Co3 Nb2 Sn1 (10-10) in No. 194, film thickness 4.3 Å by r2SCAN+rVV10 -> specific surface energy 2.74 J/m²
Na2UO4 in Pbam, (100) surface, 14.2 Å film by r2SCAN -> electron affinity χ 4.11 eV
Ir1 O4 Ti1 (110) in No. 109, film thickness 9.3 Å by PBEsol -> specific surface energy 1.50 J/m²
La2 Nb1 O5 in No. 87, Ta<sub>Nb</sub>, 1/4 substitution by AM05 (remark: doubtful: it includes the strain energy of another functional's geometry) -> substitutional energy -0.35 eV
MgPSe3 in R-3, sheet, 1 layer by r2SCAN+D3(BJ) -> electron affinity χ 3.76 eV
Co3 Ni2 Pt1 (001) in No. 141, film thickness 5.3 Å by r2SCAN -> density of electronic states g(E) within roughly 0.2 eV on either side of the Fermi level 0.874 states/eV per atom, spin polarisation of the electronic states near the Fermi level -72.62 %, max. atomic spin moment m<sub>s</sub> 2.179 Bohr magnetons
Ga3 In1 P2 Sb2 in No. 115, Si<sub>Ga</sub> (next to 4 Sb), 1/12 substitution by GAM (remark: doubtful) -> substitutional energy 1.14 eV
SrSnF6 in P312, neutral Li interstitial, 24-atom cell by vdW-DF2 -> calculated maximum gap around the Fermi energy 3.715 eV, calculated highest occupied to lowest unoccupied eigenvalue gap 0.000 eV
Co1 Mo4 Nb5 in No. 123 by PBEsol -> elastic constant C<sub>33</sub> 394.6 GPa, elastic constant C<sub>44</sub> 53.90 GPa, VRH Poisson's ratio 0.347, polycrystalline P-wave velocity 5.907 km s⁻¹, polycrystalline transverse sound velocity 2.860 km s⁻¹, θ<sub>D</sub>^el 381.0 K
pentaniobium trisilicide (Nb<sub>5</sub>Si<sub>3</sub>) in No. 69, Mg<sub>Nb</sub> (11-fold site), 1/20 substitution by HSE06 (remark: doubtful) -> substitutional energy 1.91 eV
Ag2 Ba1 In1 Mg1 (100) in No. 119, film thickness 6.8 Å by r2SCAN -> nearest-neighbor distance averaged over all atoms 2.934 Å, film thickness (nucleus to nucleus) 4.451 Å, min. internuclear distance 2.775 Å
Ir1 Sc1 Ti1 in No. 189 by PBEsol -> elastic constant C<sub>33</sub> 190.5 GPa, elastic constant C<sub>44</sub> 35.20 GPa, VRH Poisson's ratio 0.395, polycrystalline P-wave velocity 4.574 km s⁻¹, polycrystalline transverse sound velocity 1.902 km s⁻¹, θ<sub>D</sub>^el 246.2 K
Br2 Cl1 Cs2 F3 in No. 156 by PBEsol -> calculated band gap 2.78 eV
Mn1 Ti1 V1 W1 (110) in No. 216, film thickness 10.6 Å by PBEsol -> specific surface energy 2.87 J/m²
FeSi2 in P4/mmm, Mn substituting for Si, 1 in 16 by PBEsol -> substitutional energy 1.07 eV
Ag1 Cu1 Zn2 in No. 119, neutral Cu<sub>Zn</sub> (site 1 of 2), supercell of 36 atoms by r2SCAN+SOC -> density of electronic states g(E) within roughly 0.4 eV on either side of the Fermi level 0.235 states/eV per atom
N4 Ti1 V2 Zr1 in No. 166, P<sub>N</sub> (next to 3 Ti and 3 Zr), 12.5% P-doped by PBEsol -> density of electronic states g(E) within roughly 0.4 eV on either side of the Fermi level 0.643 states/eV per atom
Ir1 Ti1 Zn2 (110) in No. 216, film thickness 8.6 Å by r2SCAN (remark: doubtful: the cells may differ in a second way, such as a distortion that only some of them made, so their differences needn't come from the stated change) -> vacuum work function 4.39 eV
Al2 As1 Ga2 N3 in No. 1, neutral V<sub>Ga</sub> (site 3 of 4), supercell of 32 atoms by r2SCAN+SOC -> density of electronic states g(E) within roughly 0.4 eV on either side of the Fermi level 0.123 states/eV per atom
Al2 Cu1 Sc3 (101) in No. 123, film thickness 6.1 Å by HISS -> calculated band gap 0.00 eV
TiNbSe in P4/nmm by LDA (VWN) -> density of electronic states g(E) within roughly 0.2 eV on either side of the Fermi level 0.630 states/eV per atom
Hf2 S5 Se1 Sn1, neutral Se<sub>S</sub> (site 2 of 5) in a sheet, supercell of 27 atoms by HSE06 (remark: doubtful) -> electron affinity χ 5.25 eV
Ge12Si19Sb in Cm by r2SCAN -> lattice parameter a 13.62 Å, lattice parameter b 7.844 Å, lattice constant c 13.60 Å
As1 Sb2 Se2 in No. 12, Bi<sub>Sb</sub> (3-fold site), 1/12 substitution by rVV10 -> substitutional energy -0.09 eV
C6 Ge1 Si5 Sn2 in No. 160, B<sub>C</sub> (site 4 of 6), 1/18 substitution by r2SCAN -> density of electronic states g(E) within roughly 0.4 eV on either side of the Fermi level 0.050 states/eV per atom
Fe4 Ga4 Y3 in No. 217 by PET-OMat-S (machine-learned potential) -> polycrystalline P-wave velocity 4.461 km s⁻¹, polycrystalline transverse sound velocity 2.375 km s⁻¹, θ<sub>D</sub>^el 300.7 K
TaFe4Rh in F-43m, Ni substituting for Fe, 1 in 16 by r2SCAN (remark: doubtful: it includes the strain energy of another functional's geometry) -> substitutional energy -0.29 eV
N2 V1 Zr1 in No. 123 by LDA -> total magnetic moment per atom 0.22 μ_B/atom
Ga1 Ge1 N2 Ti4 (11-20) in No. 187, film thickness 4.5 Å by r2SCAN -> calculated band gap 0.00 eV
Hf5 Rh1 Sb2 in No. 140 by SOGGA -> density of electronic states g(E) within roughly 0.4 eV on either side of the Fermi level 0.983 states/eV per atom
Pb4 S3 Se2 Sn1 (010) in No. 8, film thickness 4.2 Å by HSE06 -> specific surface energy 0.14 J/m²
Hf1 Zn3 Zr2 (110) in No. 123, film thickness 11.6 Å by PBEsol -> calculated band gap 0.00 eV